Cd3O8Sn3Zn2 (P4mm) by LDA => DOS near EF (about ±0.4 eV) 0.191 states/eV per atom